When a (11-20)-oriented surface of trigonal Ga2NAs (space group P3m1) (t_film = 5.4 Å) is calculated with DFT (PBEsol), the EA is 4.54 eV. We ran PW91 on a (001) film of Nb (about 10 Å thick, with Ta for the outermost Nb) and found that its workfunction is 3.25 eV. When HfPtSi2 (space group Pmc21) is calculated with PET-MAD-S 1.6 (machine-learned potential) (remark: without LO-TO splitting), the top zone-centre optical mode is 368 cm⁻¹. We ran rVV10 on a Fe_Ru center in orthorhombic ordered RuCl1.5Br1.5 (space group Amm2) (1 out of 8) (remark: doubtful) and found that its DOS within ~0.4 eV of EF is 0.683 states/eV per atom and its electron spin polarization in an energy window around EF is 5.36 %. We ran MS2 on AlGa3P4 (space group P-43m) and found that its V/N is 20.7 Å3/atom. We ran r2SCAN meta-GGA on cubic ordered Mo0.25W0.75O3 (space group Im-3m) and found that its bulk modulus K is 250 GPa. We ran EAM (force field) on orthorhombic CoNiCu2 (space group Pmmm) and found that its V/N is 11.4 Å3/atom. We ran DFT (PBEsol) on a (11-20)-oriented surface of rhombohedral B2NP (space group R3m) (t_film = 8.7 Å) and found that its mean NN distance is 1.631 Å, its vertical distance between the film's topmost and bottommost nuclei is 8.108 Å and its shortest interatomic distance is 1.482 Å.